Simulation summary

4H-SiC, nickel in an interstitial position, 4H polytype, charge +1, spin 1/2, about Cs symmetry, nucleus: C with 4 Si at 1.85 to 2.00 Å and 1 Ni at 1.95 Å, 1.95 Å from the atom with the most spin, mean of 2 alike by DD-PBE0 on HSE06 geometries -> A_iso(¹³C) 3.25 MHz, b(¹³C) (where A∥ = a + 2b) 6.76 MHz, Voronoi spin population of the atom 0.051 electrons